Within r2SCAN on r2SCAN+rVV10 geometries, an F atom (bonded to P; one of 3 alike) of gaseous phosphorus trifluoride (PF3) (isolated molecular species) is found to have a net Bader charge of the fluorine atom in the ground state of -0.80 e and a QTAIM charge of F in the presence of the core hole, including the hole's charge of 0.00 e. An O atom (bonded to 1 In, 1 Ga and 1 Zn; 3.43 Å from the defect) at an O vacancy (charge +2; the missing O was bonded to 1 In, 1 Ga and 1 Zn; nearest metals In at 2.6 Å, Zn at 2.7 Å, Zn at 2.8 Å, Ga at 2.9 Å and In at 3.1 Å) in melt-quenched amorphous InGaZnO₄ (quench rate 270 K/ps) was studied in r2SCAN (remark: such values missed their lab check; a learned potential made the glass; includes a lasting rearrangement of the glass), where its oxygen-17 quadrupolar coupling C_Q equals 4.95 MHz and its ηQ equals 0.20. An In atom (neighbours O at 2.07, 2.22, 2.25, 2.26 and 2.31 Å; H at 1.88 Å; nearest metal Ga at 2.97 Å; 1.88 Å from the defect) at an O vacancy holding one H (charge -1; as H on metal; the missing O was bonded to 2 In and 1 Ga; nearest metals Ga at 1.6 Å, In at 1.9 Å, In at 2.3 Å, In at 3.2 Å and Zn at 3.3 Å) in non-crystalline In–Ga–Zn oxide with [In]:[Ga]:[Zn] = 1:2:1 was studied in LAK ΔSCF on r2SCAN geometries (remark: not checked against measurements; a learned potential made the glass; metals trap two of the electrons, and in HSE06 such forms are almost never as stable as charge +1; without the cell's charged background, about 0.2 eV higher per unit of positive charge), where its In 3d chemical shift in binding energy, referenced to the average of all In sites in the defect-free film equals 0.11 eV. The reaction O-H* + Ru(tmm)(CO)3 → O-Ru(CO)3(tmm·H)* (Ru(tmm)(CO)3 = tricarbonyl(trimethylenemethane)ruthenium) at a full inhibitor layer of 1,3-dimethylimidazol-2-ylidene (bound by IMe + H* → C5H9N2*; 0.7 per nm²) on amorphous SiO2 with 4.1 OH per nm² (1.45 nm² cell, gas at 10 Pa) was studied in transition-state theory on rev-vdW-DF2//r2SCAN+rVV10 (remark: not checked against measurements; one patch of a glass that a learned potential made; the product can fall back, so it assumes a further step that takes 1 s; the slab has a lower form; with estimated vibrations), where its log10 of the site-normalized net reaction rate in s⁻¹ at 150 °C, with competing channels neglected equals -11.6, its log10 of the site-normalized net reaction rate in s⁻¹ at 250 °C, with competing channels neglected equals -12.1 and its log10 of the site-normalized net reaction rate in s⁻¹ at 350 °C, with competing channels neglected equals -12.5. Within optB88-vdW//rev-vdW-DF2, the surface reaction CH₂CC* + O* ⟶ CHCC* + OH* on the Ru(101̄1) slab (remark: the same calculation in rev-vdW-DF2 missed its lab check) is found to have an activation energy Ea (reference: reactants adsorbed separately) of 1.78 eV. The reaction Ge2H6(g) → Ge2H5* + H* (dissociative adsorption) at neighbouring atoms of two dimers in one row (bare Si and bare Si) on clean Si(001)-2×1 (2.36 nm² cell) was studied in transition-state theory on r2SCAN+rVV10 (remark: this method missed its lab check on barriers), where its log10(k/s⁻¹) from the adsorbed state at 1000 °C equals 11.2. The Mo vacancy at the 1/2⟨111⟩ 71° mixed dislocation in Mo (Im-3m) (Burgers vector 1/2⟨111⟩, line along ⟨111⟩, glide plane (110), one defect per 8.1 Å of line) was studied in PBEsol, where its distance from the dislocation core center to the most stable site equals 1.0 Å. A vacancy of Si next to interstitial H in zinc-blende SiGe (F-43m) (an ordered alloy, charge 0, spin 1/2, about Cs symmetry, nucleus: Ge with 3 Si at 2.40 to 2.50 Å and 1 H at 2.75 Å, 3.71 Å from the atom with the most spin, mean of 2 alike) was studied in HSE06, where its spin-up minus spin-down electron count in the atom's Voronoi cell equals 0.031 electrons, its integrated s spin density inside the atomic PAW sphere equals 0.006 electrons, its integrated p spin density inside the atomic PAW sphere equals 0.011 electrons and its atomic d spin population ρd (PAW sphere) equals 0.002 electrons. Within transition-state theory on r2SCAN+rVV10, the reaction O-H* + Ru(tmm)(CO)3 → O-Ru(CO)3(tmm·H)* (Ru(tmm)(CO)3 = tricarbonyl(trimethylenemethane)ruthenium) at a full inhibitor layer of acetylacetone (enol) (bound by Hacac + OH* → C5H7O2* + H2O; 3.6 per nm²), less one molecule per cell, on amorphous Al2O3 with 7.2 OH per nm² (1.11 nm² cell, gas at 10 Pa) (remark: not checked against measurements; an unconfirmed saddle; one patch of a glass that a learned potential made; the slab has a lower form; with estimated vibrations) is found to have an Arrhenius activation energy for reaction from the adsorbed state (250 °C) of 1.64 eV, a log10 of the frequency factor for reaction of the adsorbed molecule in s⁻¹ at 250 °C of 12.0, a common logarithm of the forward reaction rate coefficient (per second, from the adsorbed state) at 250 °C of -3.8, a base-10 logarithm of the reverse rate coefficient in s⁻¹ at 250 °C of 4.2 and a log10 of the forward rate per site in s⁻¹ at 250 °C, ignoring the reverse reaction of -13.9. Within ωB97X-D3(BJ), gaseous WOF4(AsH3) (name: (arsine)tetrafluorooxotungsten) is found to have a zero-point vibrational energy of 1.026 eV. Interstitial H next to interstitial H in monoclinic HfO2 (P21/c) (charge +1, spin 1/2, about C1 symmetry, nucleus: Hf with 7 O at 2.10 to 2.23 Å and 1 H at 2.37 Å, with the most spin) was studied in PBEsol on HSE06 geometries (remark: hardly checked against measurements for such a metal; this charge is never the stable one; the orbital term is left out, and may be large; the isotropic part lacks core polarization), where its ¹⁷⁷Hf isotropic hyperfine parameter a_iso equals 1.70 MHz and its axial hyperfine constant b of hafnium-177 with A∥ = a + 2b equals 6.26 MHz. Within r2SCAN, O vacancy with 2 added F atoms near the amorphous HfO₂/amorphous In₃GaZn₂O₈ interface (a-HfO₂ side of interface 2, d = 0.0 Å) (remark: one site in one model; shallow levels aren't counted) is found to have a charge state stable throughout the band gap of amorphous In₃GaZn₂O₈ of 0.00 e. The reaction Ru(chd)(CO)3 → RuC9H8O3(NH2)* (in which the surface's Si-N bond parts, with what it took from the surface in brackets; Ru(chd)(CO)3 = tricarbonyl(1,3-cyclohexadiene)ruthenium) at a full inhibitor layer of acetylacetone (enol) (bound by Hacac + NH2* → C5H7O2* + NH3; 3.4 per nm²) on non-crystalline Si₃N₄ with 4.3 surface NH₂ and 4.3 surface NH per square nanometer (1.16 nm² of surface per supercell) was studied in ωB97M-V//r2SCAN+rVV10 (remark: not checked against measurements; from a constrained structure, not a true saddle; its edge-sharing tetrahedra may be unusually reactive; one patch of a glass that a learned potential made; the slab has a lower form), where its saddle-point energy relative to the isolated reactants equals 3.85 eV, its activation energy from the adsorbed state equals 4.52 eV and its change in transition-state energy due to the inhibitor (inhibited − uninhibited, most favorable site on each) equals 2.88 eV. Within PBE0-D3(BJ), gaseous LaCl2(NHtBu) is found to have a molecular dipole moment of 4.22 D, an E_HOMO of -7.02 eV, a calculated E_gap (HOMO-LUMO) of 5.09 eV, a zero-point vibrational energy of 363.3 kJ mol⁻¹, an absolute entropy at 298 K (standard state) of 478 J/(mol K) and a harmonic wavenumber of the strongest infrared band of 1248 cm^-1. A Zn atom (bonded to 4 O; 3.39 Å from the defect) at interstitial H (charge +1; as a hydroxyl; nearest metals Zn at 2.3 Å, Zn at 2.4 Å, Zn at 2.5 Å, Zn at 2.6 Å and In at 2.7 Å) in non-crystalline In–Ga–Zn oxide with [In]:[Ga]:[Zn] = 1:1:4 was studied in LAK on r2SCAN geometries (remark: such values missed their lab check; a learned potential made the glass), where its ⁶⁷Zn quadrupole coupling C_Q (eQV_zz/h) equals 19.8 MHz. One C atom captured by the Al monovacancy in OsAl intermetallic (#221) (C coordinated by 4 Os and 1 Al, vacancy formation energy included, C from CH₄ releasing H₂, removed Al referenced to elemental Al) was studied in r2SCAN (remark: not checked against measurements), where its dissolution energy neglecting zero-point vibrations equals 5.41 eV and its ZPE-corrected solution energy equals 4.84 eV. Within HSE06 on r2SCAN geometries, an O atom (bonded to 1 Ga and 2 Zn at 1.83 to 1.92 Å) in non-crystalline In–Ga–Zn oxide with [In]:[Ga]:[Zn] = 1:3:6 (defect-free quenched configuration #4) (remark: such values missed their lab check; a learned potential made the glass) is found to have an oxygen-17 quadrupolar coupling C_Q of -4.65 MHz. gaseous Ru(allyl)Br⁻ (anion of: (allyl)bromoruthenium) was studied in ωB97M-V//ωB97X-D3(BJ), where its multiplicity of the most stable spin state equals 2. A Zn atom (bonded to 4 O at 1.92 to 2.02 Å) in non-crystalline In–Ga–Zn oxide with [In]:[Ga]:[Zn] = 2:1:1 (defect-free quenched configuration #1) was studied in HSE06 on r2SCAN geometries (remark: such values missed their lab check; a learned potential made the glass), where its ⁶⁷Zn quadrupole coupling C_Q (eQV_zz/h) equals -13.4 MHz. Within DLPNO-CCSD(T)/CBS//B3LYP-D4 plus ωB97M-V/SMD solvation with no outer waters, [Co(H₂O)₆]³⁺ + H₃SiO₄⁻ ⇌ [Co(H₃SiO₄)(H₂O)₅]²⁺ + H₂O in water (ligand, in any protonation state: silicate) (remark: the same calculation in ωB97M-V/SMD missed its lab check; the method's mean absolute error on like measurements is 9.5 log units) is found to have a base-10 logarithm of the binding constant K at 25 °C of 22.2. An O atom (bonded to 3 In at 2.02 to 2.09 Å) in non-crystalline In–Ga–Zn oxide with [In]:[Ga]:[Zn] = 3:1:1 (defect-free quenched configuration #4) was studied in LAK on r2SCAN geometries (remark: such values missed their lab check; a learned potential made the glass), where its oxygen-17 quadrupolar coupling C_Q equals 3.70 MHz. Within r2SCAN+rVV10//rev-vdW-DF2, the reaction AlH3Br* + TaBr4* → TaHBr4* + AlH2Br* on Al-terminated Al3Ta(110) (remark: this method puts whole depositions too far uphill) is found to have a ΔEr (each adsorbed species calculated separately) of 0.08 eV. Within rev-vdW-DF2//r2SCAN+rVV10, initially bare Cu(100), after adsorbing 1.0 Cl per nm² (1.01 nm² cell) (remark: r2SCAN+rVV10 missed its lab check on level shifts) is found to have an E_vac − EF of 4.84 eV and a ΔWF vs. unmodified surface of 0.09 eV. V_O in TiN(001)/a-SiO₂/TiN(001) with 1.7×10¹⁴ cm⁻² extra O (distance to the outermost electrode plane 1.9 Å, interface 2, neighbours: 1 Si, 1 Ti, sheet density 8.6×10¹³ cm⁻²) was studied in LAK (remark: one site in one model; only its sign was checked against measurements), where its electron Schottky barrier shift (positive if the effective work function rises) equals 0.21 eV. Within PBEsol on r2SCAN geometries, copper interstitial in amorphous Hf₂Si₂O₅N₂ (charge: +1, configurational average over supercells) (remark: not checked against measurements; a learned potential made the glass) is found to have a ΔE‡ for 10 Å migration from the lowest-energy site of 1.78 eV. The reaction Si-H + H2 → Si-H + H2 of one molecule with one Si-H bond in non-crystalline SiCN hydrogenated to 39 at.% H (cell formula Si₃₆N₂₂C₂₈H₅₄) (for one reaction site picked to give a low-energy product, where H bonded to 1 Si is displaced from Si bonded to 1 H and 3 N, breaking a 1.46 Å bond) was studied in PBE0-D3(BJ) on r2SCAN+rVV10 geometries (remark: barely checked against measurements; the glass is a bond-switching model; other bonds change too; probably about 0.2 eV too low, to judge by coupled cluster on molecules), where its energy of the transition state with respect to the separated reactants (free molecule and glass) equals 2.89 eV and its E_act with respect to the molecule's most favorable state next to the bond equals 2.95 eV. An O atom (bonded to 2 Al at 1.85 to 2.04 Å and 1 Hf at 2.19 Å; 2.3 Å from the defect's centre; 1.2 Å into the amorphous Al2O3 from the interface) at an O vacancy (charge +2; 0.5 Å into the amorphous Al2O3 from the interface) in a stack of a-HfO₂ on a-Al₂O₃ was studied in PBEsol ΔSCF on HSE06 geometries (remark: atoms' shifts narrowly missed their lab check; one small model of the interface; includes a wider rearrangement of the stack), where its O 1s core-level shift relative to the same atom in the defect-free structure equals 1.37 eV, its O 1s ΔBE, initial-state part (with defect minus without, same atom) equals 1.38 eV and its final-state (screening) contribution to the O 1s binding energy shift relative to the same atom in the defect-free structure equals -0.01 eV. Within r2SCAN on HSE06 geometries, a vacancy on the silicon sublattice next to an interstitial hydrogen atom (V(Si)–Hᵢ) in disilicon dinitride oxide (#36) (charge -2, spin 1/2, about C1 symmetry, nucleus: O with 2 Si at 1.62 to 1.63 Å, 2.7 Å from the atom with the most spin) is found to have a nuclear quadrupole coupling constant of ¹⁷O of -4.99 MHz and a spin-up minus spin-down electron count in the atom's Voronoi cell of 0.009 electrons. substitutional S at the Co site 3.8 Å below the Si-terminated CoSi₂(111) surface was studied in RPBE on rescaled rev-vdW-DF2 geometries (remark: the same calculation in rev-vdW-DF2 missed its lab check on pure metals; the thin clean slab is slightly more stable with its upper planes slid), where its substitutional formation energy (S from H₂S(g) − H₂(g), Co to ferromagnetic solid Co) equals 2.39 eV. The reaction [C5H4N]* + Ru(chd)(CO)3 → [C5H4N]Ru(chd)(CO)2* + CO (Ru(chd)(CO)3 = tricarbonyl(1,3-cyclohexadiene)ruthenium) at a full inhibitor layer of pyridine (bound by pyridine → C5H4N* + ½ H2; 4.5 per nm²) on clean (100) surface of TiN (surface cell area 1.78 nm², p = 10 Pa) was studied in transition-state theory on optB88-vdW//r2SCAN+rVV10 (remark: not checked against measurements; from a constrained structure, not a true saddle; its electronic state is in doubt; the final products' energy is unknown; with estimated vibrations), where its log10 of the site-normalized net reaction rate in s⁻¹ at 150 °C, with competing channels neglected equals -72.2, its log10 of the site-normalized net reaction rate in s⁻¹ at 250 °C, with competing channels neglected equals -58.9 and its log10 of the site-normalized net reaction rate in s⁻¹ at 350 °C, with competing channels neglected equals -49.9. Tin hopping between interstitial positions in zinc blende indium phosphide (path: the lowest for long-range travel, charge +2) was studied in r2SCAN (remark: a rival form or path lies close; this method missed its lab check), where its activation volume for migration (positive when the barrier increases with pressure) equals -0.8 Å3, its lowest slope of migration energy vs. tensile biaxial strain in the (001) plane among hop orientations equals -48 meV/%, its biaxial strain sensitivity of the activation energy for migration, (001) plane, tension positive, signed maximum over orientations equals 49 meV/%, its smallest signed change in migration barrier per unit tensile strain over all orientations, uniaxial stress along [110] equals -82 meV/% and its max. dE_m/dε over orientations (uniaxial stress ∥ [110], tensile ε > 0) equals 72 meV/%. the aqueous reaction H2O2 + GeH(GeH3)3 → H2O + Ge(OH)(GeH3)3 (undissociated molecules at 1 mol/L in pure water, no explicit solvent) was studied in PBE0-D3(BJ)/SMD//B3LYP-D4 (remark: checked against only a few measurements), where its G(products) − G(reactants) at 25 °C equals -343.7 kJ mol⁻¹.